| Crystal | Space group | System | Theory | Result |
|---|---|---|---|---|
| zinc-blende copper(I) bromide | - | - | r2SCAN+D4 | magnetization M 0.0 μB/atom |
| tetragonal PdZr$_{2}$H$_{2}$ | I4/mmm | - | DFT (PBEsol) | clean-limit coherence length 173 nm; λ⟨ω²⟩ 902 meV²; superconducting gap anisotropy on the Fermi surface 47 %; clean-limit London penetration depth 51 nm; Allen–Dynes logarithmic average frequency 12.6 meV |
| rhombohedral TaYC$_{2}$ | R-3m | - | DFT (PBEsol) | D$_{calc}$ 9.50 g/cm^3; density of states at the Fermi level 0.17 per eV per atom |
| trigonal ScSCl | P3m1 | - | rev-vdW-DF2 | heat of formation -2.1 eV per atom |
| tetragonal Li$_{2}$CaGeO$_{4}$ (lithium calcium germanate) | I-42m | - | r2SCAN meta-GGA | DOS effective mass of electrons m$_{de}$ 0.49 mₑ; lightest principal electron mass 0.42 mₑ; electron effective mass in the heaviest direction 0.54 mₑ; CB to CB+1 separation ΔE at the CBM k-point 1.94 eV; m*$_{DOS}$,h 2.72 mₑ; hole effective mass in the lightest direction 2.85 mₑ |
| tetragonal BiYTe | P4/nmm | - | optB86b-vdW | D$_{calc}$ 7.99 g/cm^3; energy relative to competing phases -34 meV atom⁻¹; density of states at the Fermi level 0.19 per eV per atom |
| LiZnP | P63mc | - | r2SCAN meta-GGA | heat of formation -0.6 eV per atom |
| rhombohedral CsRbB$_{2}$F$_{8}$ | R-3m | - | r2SCAN, of the electrons alone, at long wavelengths | optical refractive index 1.356; double refraction 0.004 |
| hexagonal TaIn$_{3}$Se$_{2}$ | P-6m2 | wavelength: 633, thickness: 10 | DFT (PBEsol) | CIELAB chroma C*$_{ab}$ 9; planar-surface α$_{s}$ 29 %; daylight transmittance at a film thickness of 10 nm 25 %; width of the photon-energy interval showing hyperbolic behaviour 0.12 eV; reflectance contrast between polarisations at 633 nm 10 points |
| trigonal TlCsO | P3m1 | - | DD-r2SCANH with spin-orbit coupling | minimum direct energy gap less the fundamental gap with the dielectric-dependent hybrid DD-r²SCANH 0.56 eV |
| rhombohedral InTi$_{4}$B$_{2}$C$_{2}$ | R3m | - | r2SCAN meta-GGA | minimum eigenvalue of the electron-phonon resistivity tensor ρ$_{e}$-ph at 300 K 10.40 μΩ-cm; ratio of the largest to the smallest principal resistivity 6.49; r2SCAN electron-phonon resistivity at 77 K in the Ziman approximation 0.95 μΩ-cm; temperature coefficient of the phonon-limited resistivity at 300 K in r2SCAN 0.463 % per K; Drude relaxation time at 300 K (r2SCAN) 47.1 fs; intraband plasma energy at the r2SCAN level 2.68 eV |
| KBaInBr4 | I212121 | - | r2SCAN+rVV10 | magnetization M 0.0 μB/atom |
| monoclinic NpMgLi$_{3}$O$_{6}$ | C2 | - | r2SCAN meta-GGA | calculated smallest valence-to-conduction band separation at the same k-point 1.26 eV |
| LiHF2 | R-3m | - | DD-r2SCANH | minimum direct energy gap less the fundamental gap with the dielectric-dependent hybrid DD-r²SCANH 0.00 eV |
| K2TiH6 | P-62m | - | r2SCAN meta-GGA | D$_{calc}$ 2.14 g/cm^3; energy relative to competing phases -3 meV atom⁻¹; atomization energy per atom 2.58 eV per atom |
| hexagonal Sn$_{3}$Ti$_{5}$S | P6$_{3}$/mcm | - | r2SCAN meta-GGA | room-temperature resistivity 72 μΩ-cm |